We ran rev-vdW-DF2 on the band of the antisymmetric N-C stretch of CH3 bonded to N (mixed with the rock of CH3 bonded to N; 3 modes per cell) at the reacting site after the step O-H* + Mo(NMe2)4 → O-Mo(NMe2)3* + HNMe2 on low-cristobalite SiO2(101) (single-silanol coverage: 4.9 nm⁻²) (1.6 nm² cell) (remark: not checked against measurements; the product may have lower forms) and found that its infrared intensity (per cell, field normal to the surface) is 16 km/mol.

When the band of the N-H stretch of weakly hydrogen-bonded NH bonded to two Si (one mode per cell) at the reacting site before the step N-HfCl3* + N2H4 → N-HfCl2(NHNH2)* + HCl (earlier: HfCl4 binds at N-H and loses Cl as HCl) on (0001)-oriented β-Si3N4 with 6.0 NH2 and 6.0 NH surface species per nm² (1.5 nm² cell) is calculated with rev-vdW-DF2 (remark: not checked against measurements), the infrared intensity (per cell, field normal to the surface) is 11 km/mol.